First-principles data

Q: What does DFT (LDA) give for the Zn<sub>In</sub> defect (site 1 of 2) in In<sub>2</sub>AlAs<sub>3</sub> (#186) (site fraction 1/16) (remark: doubtful: it includes the strain energy of another functional's geometry)?
A: The substitution energy E<sub>sub</sub> is 0.4 eV.

Q: What does HSE06+D3 give for HfP<sub>2</sub>O<sub>6</sub>F<sub>2</sub> (#164)?
A: The cell volume per atom is 14 Å3/atom.

Task: estimate the DFT-HSE06 result for substitutional vanadium on the tin site in BaCu<sub>2</sub>SnSe<sub>4</sub> (#40) (site fraction 1/4) (remark: doubtful).
Answer: theoretical max. energy gap near E<sub>F</sub> 0.840 eV
Experiment gives undoped BaCu2SnSe4 (orthorhombic, Ama2) a band gap of 1.72 eV.

Task: estimate the r2SCAN+SOC result for Ti<sub>2</sub>AlN MAX phase.
Answer: N(E) within ~0.4 eV of E<sub>F</sub> 0.426 states/eV per atom

Task: estimate the MS1 result for Mg<sub>2</sub>Pb<sub>2</sub>Se<sub>3</sub>Te (#1).
Answer: hole eff. mass (directional harmonic avg.) 0.331 m0

Task: estimate the DFT-PBEsol result for the (11-20) surface of Y5P4Sb (R-3m) (6.0 Å film).
Answer: work function φ 3.9 eV

Q: What does BEEF-vdW give for A15 Fe (#223)?
A: The N(E) within ~0.2 eV of E<sub>F</sub> is 1.048 states/eV per atom, the spin polarization near E<sub>F</sub> is -30.36 % and the maximum local spin moment is 2.474 μB.
Experiment gives Fe (γ (fcc), Fm-3m) an ordered moment of 0.7 μB (for Fe, approximate, metastable γ-Fe at low temperature).

Q: What does HSE06+D3(BJ) give for a 2D form of VSe<sub>5</sub> (#63) (1-layer slab) (remark: doubtful: it includes the strain energy of another functional's geometry)?
A: The ΔH<sub>f</sub> is -0.3 eV per atom.

Q: What does DFT-r2SCAN give for the Pb<sub>Sn</sub> defect in Pd<sub>2</sub>CuSn (#123) (Pb doping level: 25%)?
A: The lattice constant a is 4.021 Å, the c-axis length is 3.855 Å, the ⟨d⟩ from the doped site to its 12 NNs is 2.839 Å and the per-atom volume change ΔV/V<sub>0</sub> is 1.490 %.

Task: estimate the DFT-PBEsol result for CsLiBr<sub>2</sub> (#71).
Answer: calculated density 3.767 g/cc, average nearest-neighbor distance ⟨d<sub>NN</sub>⟩ 2.789 Å, lattice constant a 4.338 Å, b lattice parameter 7.566 Å, c-axis length 16.10 Å and mean Cs–neighbor distance (16 nearest neighbors) 4.022 Å

Task: estimate the DFT-r2SCAN result for Fe6In2Sn3Pb (Imm2) (remark: not the ground state).
Answer: theoretical energy band gap 0.0 eV

Task: estimate the SG4 result for the Ge<sub>P</sub> defect in NaCl-type InP (site fraction 1/16).
Answer: N(E) within ~0.4 eV of E<sub>F</sub> 0.474 states/eV per atom